Computed values

Compound	System	Functional	Distance from the Ag atom to its nearest neighbour, O (charge +1) [Å]	Displacement of the Ag atom from the lattice site (charge +1) [Å]	Distance from the Ag atom to its nearest neighbour, O (charge -1) [Å]	Displacement of the Ag atom from the lattice site (charge -1) [Å]	Distance from the Ag atom to its nearest neighbour, O (charge -2) [Å]	Displacement of the Ag atom from the lattice site (charge -2) [Å]
cubic perovskite strontium titanium oxide	point defect Ag_Ti	DFT-HSE06	1.97	0.00	2.07	0.00	2.09	0.00